DFT results

Q: What does DFT-PBEsol give for CdIn$_4$Sb$_4$S (R3m)?
A: The bulk modulus is 44 GPa.

Task: estimate the WC result for SrMgRh2Ge2 (P4mm).
Answer: electronic density of states near the Fermi level (within about 0.4 eV) 0.413 states/eV per atom

Task: estimate the DFT-r2SCAN result for the point defect Bi$_{\mathrm{As}}$ in cubic boron arsenide (1/27 substitution).
Answer: substitutional energy 2.7 eV

Q: What does PET-OMAD-S (machine-learned potential) give for the point defect V$_{\mathrm{La}}$ (q = 0) (next to 3 Al and 4 Si) in La$_2$AlSi (Amm2) (pure-element reservoirs, 48-atom supercell)?
A: The energy of formation is 2.3 eV.

Q: What does r2SCAN+SOC give for BaRh$_2$In (10$\bar{1}$0) (R$\bar{3}$m) (slab thickness = 5.3 Å)?
A: The workfunction is 2.6 eV.

Q: What does MACE-MPA-0 (machine-learned potential) give for P substituting for O (site 1 of 7) in Y3TaO7 (P-1) (1 in 28)?
A: The substitutional energy is 6.4 eV.

Task: estimate the PET-OMat-S (machine-learned potential) result for NaCd$_4$P$_3$ (11$\bar{2}$0) (R$\bar{3}$m) (slab thickness = 8.6 Å).
Answer: surface energy per unit area 0.5 J m⁻²

Q: What does MS-PBEl give for As substituting for Se in Ca2SeTe (P4/mmm) (25% As)?
A: The total spin magnetic moment of the cell is 0.947 μ_B.

Q: What does DFT-HSE06 give for Cu$_2$Al$_2$S$_3$Te (C2)?
A: The formation energy is -0.8 eV/atom.

Q: What does DFT (LDA) give for a (001)-oriented slab of MoNi$_2$ (~8 Å thick ({0001} of the parent hexagonal lattice), outermost Ni replaced by Pt)?
A: The electronic density of states near the Fermi level (within about 0.2 eV) is 0.782 states/eV per atom.

Task: estimate the DFT-r2SCAN result for Cs$_2$MoO$_2$S$_2$ (001) (C2/c) (slab thickness = 13.1 Å).
Answer: EA 3.1 eV

Q: What does DFT-r2SCAN give for Se substituting for B in Pt2B (P63/mmc) (1 in 8)?
A: The length of lattice vector a is 3.041 angstrom, the c lattice constant is 10.11 angstrom, the mean distance between the dopant and its 6 nearest neighbours is 2.395 angstrom and the volumetric strain based on volume per atom is 5.551 %.

Q: What does SG4 give for the (110) surface of ZrRhZnIn (F-43m) (9.1 Å film)?
A: The calculated energy gap is 0.0 eV.

Q: What does DFT-HSE06 give for the point defect Rh$_{\mathrm{Ge}}$ (q = 0) in La$_2$Rh$_3$Ge (R$\bar{3}$m) (pure-element reservoirs, 24-atom supercell) (remark: doubtful: it includes the strain energy of another functional's geometry)?
A: The energy of formation is 1.1 eV.

Q: What does DFT-HSE06 give for CaIrAl$_3$Ga$_3$ (P4mm)?
A: The calculated energy gap is 0.0 eV.

Q: What does DFT-HSE06 give for Pd$_4$AuIn (010) (C2/m) (slab thickness = 7.8 Å) (remark: doubtful: it includes the strain energy of another functional's geometry)?
A: The surface energy per unit area is 1.4 J m⁻².

Task: estimate the DFT-HSE06 result for Mo substituting for Pt in PtTe (R-3m) (1 in 14).
Answer: electronic density of states near the Fermi level (within about 0.4 eV) 0.370 states/eV per atom

Task: estimate the OFR2 result for Pb substituting for Rh in Nb3Rh (Pm-3n) (1 in 8) (remark: doubtful: it includes the strain energy of another functional's geometry).
Answer: substitutional energy 1.9 eV

Task: estimate the DFT-r2SCAN result for UPb$_2$ (100) (Cmmm) (slab thickness = 4.5 Å).
Answer: magnetic moment per atom 0.9 μB/atom

Q: What does DFT-PBEsol give for YScAuAg (110) (P4mm) (slab thickness = 7.3 Å)?
A: The surface energy per unit area is 1.2 J m⁻².

Q: What does HSE06+D3 give for a neutral I vacancy (site 2 of 3) in N2H3I3 (P21/m) (32-atom cell)?
A: The calculated largest E$_g$ near the Fermi energy is 1.357 eV, the calculated HOMO-LUMO gap is 1.357 eV, the total spin magnetic moment of the cell is 1 μ_B and the highest spin moment of any atom is 0.522 μ_B.

Task: estimate the DFT-PBEsol result for CaSnN2 (R-3m).
Answer: Voigt–Reuss–Hill shear modulus 97.72 GPa, Hill-averaged Young's modulus 241.7 GPa, C$_{11}$ 301.0 GPa, C$_{12}$ 98.03 GPa, C$_{13}$ 72.32 GPa and C$_{33}$ 290.4 GPa

Task: estimate the DFT-PBEsol result for In$_{12}$Se$_3$S (R$\bar{3}$m).
Answer: calculated energy gap 0.0 eV

Task: estimate the rMS-RPBEl result for the point defect V$_{\mathrm{Mn}}$ (q = 0) in CaMn$_2$Bi$_2$ (P$\bar{3}$m1) (30-atom host supercell) (remark: doubtful: the moment doesn't fit the electron count, so bands are partly filled on this k-mesh).
Answer: total spin magnetic moment of the cell 4.871 μ_B and highest spin moment of any atom 4.241 μ_B